When CrB-type VB (unit cell chosen so that c < a < b) is calculated with RPBE + Boltzmann transport with electron-phonon scattering (remark: the same calculation in r2SCAN missed its lab check on Hall coefficients for a constant mean free path), the ordinary Hall coefficient for B ∥ a and ω_cτ ≪ 1 at 295 K (R_H < 0 for electrons) is -6.83 ×10⁻¹⁰ m³/C, the ordinary Hall coefficient R_0 at 295 K in a weak field parallel to b (negative for electron-like carriers) is -2.06 ×10⁻¹⁰ m³/C, the ordinary weak-field Hall coefficient at 295 K with the field along the c axis (negative for electron-like carriers) is -8.60 ×10⁻¹⁰ m³/C, the ordinary Hall effect (OHE) coefficient averaged over orientations at 295 K (weak field, negative for electrons) is -5.83 ×10⁻¹⁰ m³/C and the μ_Hall (295 K, e-ph scattering only, from direction-averaged quantities) is 57 cm²/Vs. We ran HSE06 ΔSCF on r²SCAN geometries on an O atom (of a hydroxyl; neighbours Ga at 2.06 Å (which has 5 O), In at 2.25 Å (5 O); H at 0.980 Å; 0.98 Å from the defect) at interstitial H (charge -1; as a hydroxyl; nearest metals Ga at 2.5 Å, In at 2.6 Å, Ga at 2.8 Å, In at 3.2 Å and In at 3.3 Å) in amorphous In-Ga oxide (In:Ga = 1:1) (remark: a learned potential made the glass; metals trap two of the electrons, and in HSE06 such forms are almost never as stable as charge +1; without the cell's charged background, about 0.2 eV higher per unit of positive charge) and found that its O 1s core-level shift (CLS) from the mean O binding energy in the pristine film is 0.33 eV. When COH* → OH* + C* on Si-terminated PtSi(011) (b < a < c setting) is calculated with harmonic transition-state theory on optB88-vdW//rev-vdW-DF2 (remark: the same calculation in rev-vdW-DF2 missed its lab check on barriers), the lg(k_rev/s⁻¹) at 300 °C, site-normalised, unit coverages is -6.4. We ran rev-vdW-DF2 on AlH2Cp adsorbed on Al/Co-terminated CoAl(110) and found that its vibrational zero-point energy change accompanying adsorption is -0.01 eV, its Bader charge on the adsorbate (net) is -0.60 e, its work function change upon adsorption at one adsorbate per 0.91 nm² is -0.59 eV and its highest adsorbate normal-mode frequency (harmonic approximation) is 3045 cm⁻¹. We ran PBE0-D3(BJ) on the gas-phase reaction Ga(SiH3)Cl2 → GaCl2 + SiH3 and found that its d(Ga-Si) to the leaving ligand in the reactant is 2.382 angstrom, its cumulative Wiberg-Mayer bond order of the leaving ligand to the remaining fragment is 0.93, its k_rel (relaxed force constant) of the bond undergoing dissociation is 146 N/m, its atoms-in-molecules (AIM) charge on the leaving ligand in the reactant is 0.12 e and its D_e (frozen fragment geometries) is 288 kJ/mol. We ran DD-r²SCAN on C on B's site next to interstitial H in BN [F-43m] (in its lowest form at each charge) (remark: not checked against measurements) and found that its lowest diagonal component of the elastic dipole tensor in its principal axes, for charge state -2 and a Fermi level at the valence band edge (positive if it swells the crystal) is 7.0 eV, its second-largest principal value of the elastic dipole tensor P_ij at q = -2 with the Fermi level at the valence band edge (positive sign for expansion) is 27.0 eV and its largest principal elastic dipole component, q = -2, Fermi level referenced to and set at the VBM (positive sign for lattice dilation) is 48.7 eV. We ran rev-vdW-DF2 on an ordered monolayer of the thiol C2H6S (R-SH → RS* + ½ H2, R = ethyl) on clean cobalt (0001) surface (4.76 molecules/nm², 1 per cell) (remark: this kind of calculation missed its lab check) and found that its z_max(molecules) − z_max(uncoated surface), excluding H atoms is 3.5 angstrom. When an O atom (bonded to 2 Ga and 1 Zn; 2.50 Å from the defect) at an O vacancy holding one H (charge -1; as H on metal; the missing O was bonded to 1 In, 2 Ga and 1 Zn; nearest metals Zn at 1.6 Å, In at 2.0 Å, Ga at 2.3 Å, In at 3.2 Å and Ga at 3.4 Å) in amorphous InGaZnO4 of low density (5.24 g/cm³) is calculated with DFT (r2SCAN) (remark: such values missed their lab check; a learned potential made the glass; it may ionize in a larger cell; metals trap two of the electrons, and in HSE06 such forms are almost never as stable as charge +1), the ¹⁷O C_Q is 5.97 MHz and the electric-field-gradient (EFG) asymmetry η is 0.69. We ran harmonic transition-state theory on optB88-vdW//rev-vdW-DF2 on AlBr* dissociation to Al* and Br* on the Mo(321) surface (remark: the same calculation in rev-vdW-DF2 missed its lab check on barriers) and found that its log10(k_1/s⁻¹), forward step, T = 200 °C is 11.6, its log10(k_1/s⁻¹), forward step, T = 300 °C is 11.7, its log10(k_1/s⁻¹), forward step, T = 400 °C is 11.8, its lg(k_rev/s⁻¹) at 300 °C, site-normalised, unit coverages is 7.9 and its log10 of the reactive sticking coefficient at 300 °C is 0.0. We ran PBE0-D3(BJ)/SMD//B3LYP-D4 on the aqueous reaction [PH(O)2(OCH2CH3)]⁻ + H2O → CH3CH2OH + [PH(O)2(OH)]⁻ (undissociated molecules at 1 mol/L in pure water, no explicit solvent) (remark: checked against only a few measurements) and found that its reaction free energy at 25 °C is -4.9 kJ/mol. When an O atom (bonded to 2 In, 1 Ga and 1 Zn; 3.74 Å from the defect) at an O vacancy holding two H (charge 0; as two H on metals; the missing O was bonded to 3 In and 1 Ga; nearest metals Ga at 1.9 Å, In at 2.3 Å, In at 2.6 Å, In at 2.6 Å and Ga at 3.3 Å) in a-In–Ga–Zn–O with cation ratio In:Ga:Zn = 2:1:2 is calculated with HSE06 on r²SCAN geometries (remark: such values missed their lab check; a learned potential made the glass), the ¹⁷O C_Q is 2.61 MHz. We ran ωB97M-V//ωB97X-D3(BJ) on gaseous Mo(CO)3 (name: tricarbonylmolybdenum) (remark: unsure, as CCSD(T) disagrees) and found that its adiabatic ionisation potential (AIP) is 7.71 eV.